Computed values

Formula	Space group	Method	Remark	Result
SrNi2Si	Pmmn	r2SCAN	-	percent change of axes for 1 percent of volume (a) 0.22; percent change of axes for 1 percent of volume (b) 0.33; percent change of axes for 1 percent of volume (c) 0.46
Cu2O	Cmcm	r2SCAN	-	percent change of axes for 1 percent of volume (a) 0.03; percent change of axes for 1 percent of volume (b) 0.52; percent change of axes for 1 percent of volume (c) 0.45
Bi3RuO7	C2221	r2SCAN	-	percent change of axes for 1 percent of volume (a) 0.45; percent change of axes for 1 percent of volume (b) 0.35; percent change of axes for 1 percent of volume (c) 0.20
sulfoapatite Ba10(PO4)6S	-	r2SCAN	-	percent change of axes for 1 percent of volume (a) 0.37; percent change of axes for 1 percent of volume (c) 0.27
Zr2InC MAX phase	-	r2SCAN	-	percent change of axes for 1 percent of volume (a) 0.31; percent change of axes for 1 percent of volume (c) 0.38
Cs3MnBr5	I4/mcm	r2SCAN+U+rVV10	-	percent change of axes for 1 percent of volume (a) 0.40; percent change of axes for 1 percent of volume (c) 0.20
Ruddlesden-Popper Ba4Zr3S10	I4/mmm	r2SCAN+rVV10	-	percent change of axes for 1 percent of volume (a) 0.32; percent change of axes for 1 percent of volume (c) 0.36
YAuSn	P63mc	r2SCAN	-	percent change of axes for 1 percent of volume (a) 0.25; percent change of axes for 1 percent of volume (c) 0.49
CaCu5-type ThIr5	-	r2SCAN	-	percent change of axes for 1 percent of volume (a) 0.36; percent change of axes for 1 percent of volume (c) 0.27
ordered MgTe0.5Se0.5	I-42d	r2SCAN+rVV10	-	percent change of axes for 1 percent of volume (a) 0.34; percent change of axes for 1 percent of volume (c) 0.33
ZrGeO4	I41/amd	r2SCAN	-	percent change of axes for 1 percent of volume (a) 0.40; percent change of axes for 1 percent of volume (c) 0.21
Ba2MnO3	C2/c	r2SCAN+U	-	percent change of axes for 1 percent of volume (a) 0.62; percent change of axes for 1 percent of volume (b) 0.19; percent change of axes for 1 percent of volume (c) 0.18
hexagonal delafossite CuScO2	-	r2SCAN	-	percent change of axes for 1 percent of volume (a) 0.44; percent change of axes for 1 percent of volume (c) 0.13
Cu8O7	I-4m2	r2SCAN	-	percent change of axes for 1 percent of volume (a) 0.43; percent change of axes for 1 percent of volume (c) 0.14
Al4CO4	Cmc21	r2SCAN	-	percent change of axes for 1 percent of volume (a) 0.18; percent change of axes for 1 percent of volume (b) 0.48; percent change of axes for 1 percent of volume (c) 0.34
Er2Rh3Si	R-3m	r2SCAN	-	percent change of axes for 1 percent of volume (a) 0.37; percent change of axes for 1 percent of volume (c) 0.27
beta1-PdZn	-	r2SCAN	-	percent change of axes for 1 percent of volume (a) 0.29; percent change of axes for 1 percent of volume (c) 0.41
RbRuF6	R-3m	r2SCAN	-	percent change of axes for 1 percent of volume (a) 0.30; percent change of axes for 1 percent of volume (c) 0.40
SnV2O6	P-31m	r2SCAN	In frozen waves, with the same functional and other k-points, the mode nearest to the one at 206 cm⁻¹ lies at 191, so that frequency is doubtful	percent change of axes for 1 percent of volume (a) 0.29; percent change of axes for 1 percent of volume (c) 0.41
CaTi2O5	Pbam	r2SCAN	-	percent change of axes for 1 percent of volume (a) 0.58; percent change of axes for 1 percent of volume (b) 0.20; percent change of axes for 1 percent of volume (c) 0.23
La2SiO5	C2/c	r2SCAN	-	percent change of axes for 1 percent of volume (a) 0.37; percent change of axes for 1 percent of volume (b) 0.43; percent change of axes for 1 percent of volume (c) 0.31
Y3InO6	R-3	r2SCAN	-	percent change of axes for 1 percent of volume (a) 0.30; percent change of axes for 1 percent of volume (c) 0.40
Co2GeO4	R-3m	r2SCAN+U	-	percent change of axes for 1 percent of volume (a) 0.34; percent change of axes for 1 percent of volume (c) 0.32
LaCoGe	P4/nmm	r2SCAN	-	percent change of axes for 1 percent of volume (a) 0.29; percent change of axes for 1 percent of volume (c) 0.41